Simulation summary

reaction MoCp(NO)* → Mo(NO)* + (Cp)* on Mo(110) / harmonic transition-state theory on rev-vdW-DF2 (remark: this method missed its lab check on barriers; a ligand is bound by another atom than usual; the path may rise further; only an estimate, as no saddle converged) / log10 of the reverse reaction rate per site in s⁻¹ at unit coverages and 300 °C 6.1
the reaction TiCpCl3* + AlH3* → TiCpCl2* + AlH3Cl* on Al-terminated γ-TiAl(110) / harmonic transition-state theory on optB88-vdW//rev-vdW-DF2 (remark: the same calculation in rev-vdW-DF2 missed its lab check on barriers; a bond is so stretched that an adsorbate may be little more than its pieces; the path may rise further; only an estimate, as no saddle converged; further bonds break past the saddle) / log10 of the reverse reaction rate per site in s⁻¹ at unit coverages and 300 °C -1.1
SiHI3* dissociation to SiHI2* + I* on the CoSi(100) surface exposing both Co and Si / harmonic transition-state theory on RPBE//rev-vdW-DF2 (remark: the barrier may be too low, as DFT didn't follow the whole path; it probably has a faster way to split) / log10 of the reverse reaction rate per site in s⁻¹ at unit coverages and 300 °C 4.9 / log₁₀ of the surface reaction probability per collision from the gas phase at 300 °C 0.0
the reaction Al(hfac)Cl* → AlCl* + hfac* on Al-terminated θ-CuAl2(001), hfac: hexafluoroacetylacetonate / harmonic transition-state theory on RPBE//rev-vdW-DF2 (remark: the surface itself rearranges; DFT didn't follow the whole path) / log10 of the reverse reaction rate per site in s⁻¹ at unit coverages and 300 °C 8.5